Simulation summary

| compound | system | theory | remark | bond dissociation energy at 0 K [eV] |
|---|---|---|---|---|
| reaction Mo(O)HCl(g) → MoHCl(g) + O(g) | - | B2GP-PLYP-D3(BJ)//ωB97X-D3(BJ) | not checked against measurements | 6.88 |
| gas-phase dissociation TiCl3(StBu) → TiCl3 + StBu | - | B2GP-PLYP-D3(BJ)//ωB97X-D3(BJ) | not checked against measurements | 3.06 |
| the gas-phase dissociation BCl3(NHMe2) → BCl2(NHMe2) + Cl | - | B2GP-PLYP-D3(BJ)//ωB97X-D3(BJ) | not checked against measurements | 4.91 |
| reaction IrH(PF₃)(g) → Ir(PF₃)(g) + H(g) | - | CCSD(T)//ωB97X-D3(BJ) | not checked against measurements; includes a large, rough spin-orbit shift | 2.83 |
| gas-phase dissociation SnMe2Cl2 → SnMe2Cl + Cl | - | B2GP-PLYP-D3(BJ)//ωB97X-D3(BJ) | not checked against measurements | 4.01 |
| gas-phase dissociation GeHMe2Cl → GeHMe2 + Cl | - | ωB97M-V//ωB97X-D3(BJ) | not checked against measurements | 4.39 |
| Ru(NH₂)₂ → Ru(NH₂) + NH₂ (gas phase) | - | B2GP-PLYP-D3(BJ)//ωB97X-D3(BJ) | not checked against measurements; a ground state's spin is unsure | 3.17 |
| gas-phase dissociation GeH2Ph → GeHPh + H | - | PBE0-D3(BJ)//ωB97X-D3(BJ) | not checked against measurements | 2.30 |
| gas-phase dissociation Ge(OEt)4 → Ge(OEt)3 + OEt | - | B2GP-PLYP-D3(BJ)//ωB97X-D3(BJ) | not checked against measurements; a structure keeps a stray imaginary mode | 3.97 |
| gas-phase dissociation Rh(acac)(chd) → Rh(acac) + chd | acac: acetylacetonato, chd: 1,3-cyclohexadiene | B2GP-PLYP-D3(BJ)//ωB97X-D3(BJ) | not checked against measurements; a ground state's spin is unsure | 3.69 |
| gas-phase dissociation Ta(O)H(OiPr)2 → Ta(O)H(OiPr) + OiPr | - | B2GP-PLYP-D3(BJ)//ωB97X-D3(BJ) | not checked against measurements | 5.58 |
| gas-phase dissociation Al(allyl)3 → Al(allyl)2 + allyl | - | r²SCAN-D4//ωB97X-D3(BJ) | not checked against measurements | 2.32 |